Computed values

We ran r2SCAN meta-GGA on the (110) surface of In2BiO5 (C2/c) (10.0 Å film) and found that its mean nearest-neighbor separation is 2.049 Å, its slab thickness d between the centres of the outermost atoms is 9.544 Å and its minimum interatomic distance is 1.953 Å.
We ran OFR2 on a neutral Ag vacancy (V(Ag)) in AgCu₂ (No. 139) (27 atoms per supercell) and found that its average DOS within approximately ±0.4 eV of the Fermi level is 0.278 states/eV per atom.
When HfTi2S6 (C2/m) is calculated with rev-vdW-DF2, the mean atomic volume is 19.9 Å³/atom.
When a (010)-oriented LaNi₂Zn₅ surface (No. 71) (10.8 Å thick film) is calculated with mBEEF (remark: doubtful: it includes the strain energy of another functional's geometry), the γ_surf is 1.12 J m⁻².
When a neutral Ir antisite on the As site (Ir(As)) in SrIr₆SiAs₃ (No. 187) (supercell size: 33 atoms, reference: pure elements) is calculated with r2SCAN meta-GGA, the E_form is 2.17 eV.
When a sheet of Tl2O2ClBr (Pmm2) (2 layers) is calculated with r2SCAN+D3(BJ), the energy of cleavage is 0.23 J m⁻².
We ran HSE03 on a neutral Ni-on-Ir antisite in Ru4IrNiAl4 (P4mm) (40-atom cell) and found that its average DOS within approximately ±0.4 eV of the Fermi level is 0.593 states/eV per atom.
When a (101)-oriented MgHf₂Ir₃ surface (No. 123) (9.0 Å thick film) is calculated with r2SCAN meta-GGA, the γ_surf is 2.42 J m⁻².
We ran TM on NdAl₂Ge₂ (No. 164) (remark: doubtful: it includes the strain energy of another functional's geometry) and found that its ΔEf is -0.48 eV per atom.
We ran r2SCAN meta-GGA on a neutral Te vacancy (V(Te)) (site 2 of 4) in CsTe₄ (No. 14) (40 atoms per supercell) and found that its average outward displacement of the defect's nearest neighbors is -0.470 Å and its largest host-atom relaxation distance is 1.329 Å.
When a (100)-oriented Pd₈SbSe₂ surface (No. 12) (13.9 Å thick film) is calculated with DFT-LDA, the electron work function is 5.03 eV.
When Ti₂Pd₂Ni₂InAl (No. 115) is calculated with r2SCAN meta-GGA, the a-axis length is 4.288 Å and the unit-cell edge length c is 6.325 Å.
When Fe₃Co (No. 129) is calculated with DFT (PBEsol), the average DOS within approximately ±0.2 eV of the Fermi level is 0.688 states/eV per atom, the spin polarization near the Fermi level is 1.85 %, the polycrystalline shear modulus in the Voigt-Reuss-Hill approximation is 99.27 GPa, the E_Hill is 256.3 GPa, the C11 is 293.8 GPa and the C12 is 167.2 GPa.
When Y₂CrFe₃Co₂C₂ (No. 69) is calculated with r2SCAN meta-GGA (remark: doubtful: the cell isn't fully relaxed), the mean atomic volume is 12.8 Å³/atom.
We ran WC on LiCu8 (C2/m) and found that its calculated VBM–CBM gap is 0.00 eV.
We ran r2SCAN+D3(BJ) on ZrSn₂S₆ (No. 162) and found that its mean atomic volume is 23.3 Å³/atom.
We ran HSE06 hybrid DFT on MgCu2SiSSe3 (Cm) and found that its ΔEf is -0.73 eV per atom.
We ran r2SCAN meta-GGA on a (001) slab of ZrTe₂ (zirconium(IV) telluride) (No. 12) (14.5 Å thick film) and found that its electron work function is 4.89 eV.
We ran r2SCAN meta-GGA on Mn substituting for Hf in HfPt3Pd4 (C2/m) (1 in 4) and found that its a-axis length is 16.25 Å, its b is 3.995 Å, its unit-cell edge length c is 3.911 Å, its mean distance between the dopant and its 12 nearest neighbours is 2.774 Å and its volumetric strain based on volume per atom is -0.881 %.
When a neutral Zr-on-W antisite in ZrWO4 (I41/amd) (24-atom cell) is calculated with r2SCAN meta-GGA, the average outward displacement of the defect's nearest neighbors is 0.053 Å and the largest host-atom relaxation distance is 0.065 Å.
When a Mo-on-Bi substitution (Mo(Bi)) (site 2 of 3) in Sc₃Bi₂Se (No. 12) (1 out of 12) is calculated with DFT (PBEsol), the substitution energy E_sub is 2.75 eV.
When a Sc-on-Zn substitution (Sc(Zn)) in chalcopyrite zinc tin diarsenide (1 out of 8) is calculated with DFT-LDA (remark: doubtful: it includes the strain energy of another functional's geometry), the substitution energy E_sub is -0.34 eV.
When Mo₂RuNi (No. 139) is calculated with DFT (PBEsol) (remark: without LO-TO splitting), the ω_max(Γ) is 244 cm-1.
We ran DFT (PBEsol) on CuAg3Zn2Si2S8 (P1) and found that its ΔEf is -0.52 eV per atom.
We ran HISS on the (110) surface of TiTaMo2 (P4mm) (4.4 Å film) (remark: doubtful: it includes the strain energy of another functional's geometry) and found that its γ_surf is 2.83 J m⁻².
We ran HSEsol on AgCuHgSiS4 (I-4) and found that its calculated VBM–CBM gap is 1.40 eV.
We ran DFT (PBEsol) on a neutral Cu vacancy (V(Cu)) in FeB-type YCu (No. 62) (32-atom supercell, Cu-rich conditions) and found that its E_form is 1.04 eV.
We ran r2SCAN meta-GGA on ZnPb₃S₄ (No. 2) and found that its calculated VBM–CBM gap is 1.03 eV.
We ran r2SCAN meta-GGA on Sc5TiIn6 (Immm) (remark: doubtful) and found that its net spin moment is 0.32 Bohr magnetons per atom.
We ran PBE0 on a N-on-O substitution (N(O)) (5-fold site) in Ba₂CuWO₆ (No. 139) (1 out of 24) (remark: doubtful) and found that its calculated widest gap in the density of states around EF is 2.092 eV.
We ran DFT (PBEsol) on an Au-on-Cr substitution (Au(Cr)) in Cu3Au-type CrPt₃ (Au doping level: 25%) and found that its average DOS within approximately ±0.4 eV of the Fermi level is 1.143 states/eV per atom, its spin polarization near the Fermi level is 45.64 %, its net magnetic moment of the simulation cell (spin only) is 6.901 μB and its maximum site-projected spin moment is 2.522 μB.
We ran HISS on a (112̄0)-oriented Co₂PdNi surface (No. 187) (3.8 Å thick film) (remark: doubtful: the cells may be in different spin or electronic states, so their differences needn't come from the stated change) and found that its average DOS within approximately ±0.2 eV of the Fermi level is 0.211 states/eV per atom, its spin polarization near the Fermi level is -2.66 % and its maximum site-projected spin moment is 2.374 μB.